Computed values

HSE06 gives Ba2ZnN2 in I4/mmm a N_v*K* for holes (HSE06) of 1.1, a smallest principal hole effective mass (HSE06) of 0.63 m_e, a largest principal hole effective mass (HSE06) of 2.29 m_e, a minimum same-k energy spacing between the topmost valence band and the next near the valence band maximum in HSE06 of 0.12 eV, an assured HSE06 complexity factor for holes of 1.1 and an assured HSE06 hole DOS effective mass of 0.88 m_e.
HSE06 predicts that CdBeS2 in I-42d has a N_v*K* for holes (HSE06) of 1.1, a smallest principal hole effective mass (HSE06) of 0.77 m_e, a largest principal hole effective mass (HSE06) of 0.90 m_e, a minimum same-k energy spacing between the topmost valence band and the next near the valence band maximum in HSE06 of 0.06 eV, an assured HSE06 complexity factor for holes of 1.1 and an assured HSE06 hole DOS effective mass of 0.91 m_e.
HSE06 gives Cu2InAlTeS3 in P1 a N_v*K* for holes (HSE06) of 1.2, a smallest principal hole effective mass (HSE06) of 0.44 m_e, a largest principal hole effective mass (HSE06) of 2.44 m_e, a minimum same-k energy spacing between the topmost valence band and the next near the valence band maximum in HSE06 of 0.02 eV, an assured HSE06 complexity factor for holes of 1.2 and an assured HSE06 hole DOS effective mass of 0.92 m_e.
HSE06 predicts that Al4SbAs3 in P-43m has a N_v*K* for holes (HSE06) of 2.0, a smallest principal hole effective mass (HSE06) of 0.49 m_e, a largest principal hole effective mass (HSE06) of 0.49 m_e, a minimum same-k energy spacing between the topmost valence band and the next near the valence band maximum in HSE06 of 0.00 eV, an assured HSE06 complexity factor for holes of 2.0 and an assured HSE06 hole DOS effective mass of 0.78 m_e.
HSE06 gives Ga5P3Te3 in Pmm2 a N_v*K* for holes (HSE06) of 2.5, a smallest principal hole effective mass (HSE06) of 0.17 m_e, a largest principal hole effective mass (HSE06) of 44.02 m_e, a minimum same-k energy spacing between the topmost valence band and the next near the valence band maximum in HSE06 of 1.14 eV, an assured HSE06 complexity factor for holes of 2.5 and an assured HSE06 hole DOS effective mass of 0.74 m_e.